Task: estimate the PBE0@PBE result for a two-dimensional (2D) nanosheet of Sb4Se5S (uniaxial strain ε_yy = +1.6%, y in-plane and ⊥ shortest lattice vector).
Answer: electron affinity 4.2 eV

Task: estimate the PET-OMat-S (machine-learned potential) result for CsCl-type ZnRh.
Answer: bulk modulus B 166 GPa

Task: estimate the PET-OMat-S (machine-learned potential) result for HfTiN2 (P4/mmm) (+3% biaxial strain in the (001) plane, other dimensions held).
Answer: E_strain 36.07 meV/atom and average in-plane stress (tensile positive) 16.28 GPa

Q: What does DFT (LDA) give for WTi3O8 (Cm) (-2.4% biaxial strain in the (001) plane)?
A: The unit cell dimension a is 9.537 Å and the b-axis length is 3.807 Å.

Task: estimate the DFT-HSE06 result for HfGeTi2O8 (Pmm2).
Answer: computed minimum vertical band gap 3.873 eV

Q: What does DFT-PBEsol give for TiSiC2 (P3m1) (+0.8% biaxial strain in the (0001) plane)?
A: The (0001) out-of-plane strain is -0.661 %.

Q: What does PBE+U give for Li6Cr2O7 (P21/c)?
A: The net magnetic moment μ is 0.0 μ_B/atom.

Q: What does CHGNet 0.3.0 (machine-learned potential) give for CaCu5-type LaNi5 (P6/mmm) (+1% biaxial strain in the (0001) plane, other dimensions held)?
A: The E_strain is 2.888 meV/atom and the average in-plane stress (tensile positive) is 3.053 GPa.